| compound | symmetry | system | functional | remark | result |
|---|---|---|---|---|---|
| tetragonal W3Mo3Ni2 | P4mm | neutral tungsten on the nickel site (W_Ni) (next to 4 Mo and 8 W), 32-atom cell | HSE06 | - | mean density of states in a window of roughly ±0.4 eV centred on EF 0.632 states/eV per atom |
| gamma-Ti3O5 | C2/c | Se substituting for O (site 1 of 3), 1 in 20 | GFN1-xTB (tight binding) | doubtful: the average over energy may be far from the value at the Fermi level itself, and can even change the other way | mean density of states in a window of roughly ±0.4 eV centred on EF 1.393 states/eV per atom |
| Mg2InGa | P4/mmm | - | r2SCAN | - | mean density of states in a window of roughly ±0.4 eV centred on EF 0.360 states/eV per atom |
| tetragonal Mg2Au9Ag | P4/mmm | lead substitutional on magnesium (Pb_Mg), 1 in 4 | PBEsol | - | mean density of states in a window of roughly ±0.4 eV centred on EF 0.320 states/eV per atom |
| orthorhombic Ti2TaSi6 | C222 | niobium substitutional on tantalum (Nb_Ta), 1 in 4 | r2SCAN | - | mean density of states in a window of roughly ±0.4 eV centred on EF 0.296 states/eV per atom |
| cubic AuAl7 | Fm-3m | - | vdW-DF2 | doubtful | mean density of states in a window of roughly ±0.4 eV centred on EF 0.414 states/eV per atom |
| tetragonal Ir5Ge7 | I4mm | neutral germanium vacancy (V_Ge) (site 2 of 3), 36-atom cell | PBEsol | - | mean density of states in a window of roughly ±0.4 eV centred on EF 0.419 states/eV per atom |
| CaAu2Ge2 | I4/mmm | As substituting for Ge, 1 in 10 | vdW-DF3-opt2 | - | mean density of states in a window of roughly ±0.4 eV centred on EF 0.309 states/eV per atom |
| B2 IrAl | Pm-3m | - | TM | - | mean density of states in a window of roughly ±0.4 eV centred on EF 0.348 states/eV per atom |
| tetragonal Pt9Pd2Sb | P4/mmm | - | r2SCAN+rVV10+SOC | - | mean density of states in a window of roughly ±0.4 eV centred on EF 1.069 states/eV per atom |
| Ta5WAl2C4 | P-3m1 | - | BEEF-vdW | - | mean density of states in a window of roughly ±0.4 eV centred on EF 0.316 states/eV per atom |
| cubic Ca3MgN | Pm-3m | carbon substitutional on nitrogen (C_N), 1 in 7 | HSE06 | - | mean density of states in a window of roughly ±0.4 eV centred on EF 0.526 states/eV per atom |
| Cu4Ag4Al | Cm | - | LDA | - | mean density of states in a window of roughly ±0.4 eV centred on EF 0.305 states/eV per atom |
| orthorhombic Co3Ni3Si4 | Pmm2 | neutral nickel vacancy (V_Ni) (next to 2 Co, 3 Ni and 6 Si), 30-atom cell | PBEsol | - | mean density of states in a window of roughly ±0.4 eV centred on EF 0.740 states/eV per atom; DOS spin polarization near EF -17.22 %; M_tot per cell 3.656 μB; maximum local spin moment 0.722 μB |
| cubic Fe3Si | Fm-3m | titanium substitutional on silicon (Ti_Si), 1 in 8 | mBEEF | doubtful | mean density of states in a window of roughly ±0.4 eV centred on EF 0.788 states/eV per atom; DOS spin polarization near EF -35.58 %; M_tot per cell 48.13 μB; maximum local spin moment 2.592 μB |
| tetragonal HfTiZnGa | I-4m2 | neutral titanium on the gallium site (Ti_Ga), 32-atom cell | r2SCAN | - | mean density of states in a window of roughly ±0.4 eV centred on EF 0.802 states/eV per atom |